DFT results

Compound	Case	Functional	Remark	Ionisation energy (mean of both faces) [eV]	Electron affinity (mean of both faces) [eV]	Computed band gap (counting any surface states) [eV]
free-standing (011) slab of monoclinic (P21/c) HfO<sub>2</sub> with 8 cation layers	added O coverage of 1 per 37 Å² on each face, bound as peroxide	r2SCAN+rVV10	not checked against measurements; the k-mesh can miss a band edge	7.17	3.00	4.18